evGW0@r²SCAN gives monoclinic BAl$_{3}$P$_{3}$As (space group Pm, no. 6) a calculated minimum direct energy gap of 1.650 eV.
LDA+U predicts that delafossite CuInO2 (space group R-3m) (+3.6% shear strain between [0001] and [1-100]) has a lowest optical phonon frequency at Γ (imaginary shown as negative) of 125.5 cm-1.